Computed values

amorphous InGaZnO4 of low density (5.53 g/cm³), O atom (bonded to 1 In, 1 Ga and 2 Zn at 1.90 to 2.24 Å), defect-free, quenched sample 6 | r2SCAN with semicore states (remark: such values missed their lab check; a learned potential made the glass) | ¹⁷O NMR quadrupolar coupling parameter C_Q: 2.69 MHz